DFT results

At the r²SCAN+rVV10 level, non-crystalline Ge44Sb14Se29Te13 (remark: a learned potential made the glass) shows a cv (harmonic, 500 K) of 0.277 J g⁻¹ K⁻¹ and a cv (harmonic, 600 K) of 0.279 J g⁻¹ K⁻¹.
At the r²SCAN+rVV10 level, non-crystalline 85.7TiO2-14.3Bi2O3 (mol%) (remark: a learned potential made the glass) shows a cv (harmonic, 500 K) of 0.542 J g⁻¹ K⁻¹ and a cv (harmonic, 600 K) of 0.560 J g⁻¹ K⁻¹.
At the r²SCAN+rVV10 level, non-crystalline 61.3In2O3-29ZnO-9.7HfO2 (mol%) (remark: a learned potential made the glass) shows a cv (harmonic, 100 K) of 0.168 J g⁻¹ K⁻¹, a cv (harmonic, 150 K) of 0.242 J g⁻¹ K⁻¹, a cv (harmonic, 200 K) of 0.298 J g⁻¹ K⁻¹, a cv (harmonic, 250 K) of 0.338 J g⁻¹ K⁻¹, a cv (harmonic, 300 K) of 0.366 J g⁻¹ K⁻¹ and a cv (harmonic, 400 K) of 0.400 J g⁻¹ K⁻¹.
According to r²SCAN+rVV10, non-crystalline 65TiO2-27ZrO2-8SiO2 (mol%) (remark: a learned potential made the glass) has a cv (harmonic, 100 K) of 0.214 J g⁻¹ K⁻¹, a cv (harmonic, 150 K) of 0.350 J g⁻¹ K⁻¹, a cv (harmonic, 200 K) of 0.458 J g⁻¹ K⁻¹, a cv (harmonic, 250 K) of 0.540 J g⁻¹ K⁻¹, a cv (harmonic, 300 K) of 0.601 J g⁻¹ K⁻¹ and a cv (harmonic, 400 K) of 0.681 J g⁻¹ K⁻¹.
According to r²SCAN+rVV10, non-crystalline 67.9SiO2-21.2La2O3-10.9SrO (mol%) (remark: a learned potential made the glass) has a cv (harmonic, 500 K) of 0.575 J g⁻¹ K⁻¹ and a cv (harmonic, 600 K) of 0.602 J g⁻¹ K⁻¹.
At the r²SCAN+rVV10 level, non-crystalline As11Te50Se39 (remark: a learned potential made the glass) shows a cv (harmonic, 500 K) of 0.240 J g⁻¹ K⁻¹ and a cv (harmonic, 600 K) of 0.241 J g⁻¹ K⁻¹.
At the r²SCAN+rVV10 level, non-crystalline 46.7In2O3-20Al2O3-33.3ZnO (mol%) (remark: a learned potential made the glass) shows a cv (harmonic, 100 K) of 0.183 J g⁻¹ K⁻¹, a cv (harmonic, 150 K) of 0.271 J g⁻¹ K⁻¹, a cv (harmonic, 200 K) of 0.340 J g⁻¹ K⁻¹, a cv (harmonic, 250 K) of 0.391 J g⁻¹ K⁻¹, a cv (harmonic, 300 K) of 0.429 J g⁻¹ K⁻¹ and a cv (harmonic, 400 K) of 0.477 J g⁻¹ K⁻¹.
At the r²SCAN+rVV10 level, non-crystalline Si57H43 (mass density 1.873 g cm⁻³) (remark: a learned potential made the glass) shows a cv (harmonic, 500 K) of 1.14 J g⁻¹ K⁻¹ and a cv (harmonic, 600 K) of 1.21 J g⁻¹ K⁻¹.
According to r²SCAN+rVV10, non-crystalline Ge21P9Se70 (remark: a learned potential made the glass) has a cv (harmonic, 500 K) of 0.331 J g⁻¹ K⁻¹ and a cv (harmonic, 600 K) of 0.334 J g⁻¹ K⁻¹.
At the r²SCAN+rVV10 level, amorphous Ti67Nb25Si8 oxide (remark: a learned potential made the glass) shows a cv (harmonic, 500 K) of 0.740 J g⁻¹ K⁻¹ and a cv (harmonic, 600 K) of 0.770 J g⁻¹ K⁻¹.
According to r²SCAN+rVV10, amorphous Si50B45Al5 oxide (remark: a learned potential made the glass; the cells have voids) has a cv (harmonic, 100 K) of 0.293 J g⁻¹ K⁻¹, a cv (harmonic, 150 K) of 0.445 J g⁻¹ K⁻¹, a cv (harmonic, 200 K) of 0.577 J g⁻¹ K⁻¹, a cv (harmonic, 250 K) of 0.691 J g⁻¹ K⁻¹, a cv (harmonic, 300 K) of 0.791 J g⁻¹ K⁻¹ and a cv (harmonic, 400 K) of 0.948 J g⁻¹ K⁻¹.
According to r²SCAN+rVV10, non-crystalline Si0.8Mg0.2O0.257N1.029 (remark: a learned potential made the glass) has a cv (harmonic, 500 K) of 0.978 J g⁻¹ K⁻¹ and a cv (harmonic, 600 K) of 1.04 J g⁻¹ K⁻¹.